Calculated properties

## N4 Nb1 Ta2 V1 [P6̄m2], point defect Fe(V), 1/4 substitution
PET-OMat-S (machine-learned potential) results
ΔE_sub: 2.68 eV

## Hf1 S8 Zr3 [P2/m], nanosheet, 2 monolayers
DFT-PBEsol results
harmonic average of the effective mass of holes over crystal directions: 0.251 m₀

## Hf3 Mn1 Sc3 Te2 [P6̄2m]
MACE-MPA-0 (machine-learned potential) results
heat of formation: -0.57 eV per atom

## (100) Cu1 Se1 Y2 surface [Cmcm], 3.9 Å thick
r2SCAN+D3(BJ) results
electron work function: 2.81 eV

## Cs2 Se3 Sn1 Te1 Zn1 [Cm]
DFT-HSE06 results
crystal density: 4.833 g cm⁻³
mean nearest-neighbour (NN) spacing: 2.820 Å
cell length a: 7.078 Å
lattice parameter b: 12.83 Å
unit cell dimension c: 7.084 Å
conventional-cell β: 119.5 °

## Cl2 Cs1 Cu2 I1 [P2₁/m], neutral point defect Iᵢ, 24-atom supercell, referenced to the pure elements
DFT-PBEsol results
defect formation enthalpy ΔH_f: 1.18 eV

## (001) B1 Pt1 V1 surface [Cmcm], 7.3 Å thick
DFT-r2SCAN results
surface energy per unit area: 2.92 J m-2

## Lu2TaNbO8 [P2], Ti substituting for Lu (site 2 of 2), 1 in 4
HISS results
remark: doubtful
theoretical max. energy gap near E_F: 3.666 eV

## (100) Ag2 Au4 Pd5 surface [P1̄], 4.8 Å thick
DFT (LDA) results
electron work function: 5.45 eV

## (101̄0) Al2 O6 Pb1 Zr1 surface [P3̄m1], 9.0 Å thick
DFT-HSE06 results
surface energy per unit area: 0.03 J m-2

## Ga1 In1 Se3 [P2₁/m], nanosheet, 2 monolayers
HSE12 results
theoretical direct gap E_g,dir: 2.230 eV

## MgP2 [P43212]
DD-r2SCANH results
theoretical max. energy gap near E_F: 2.406 eV
theoretical electronic gap between occupied and empty levels: 2.406 eV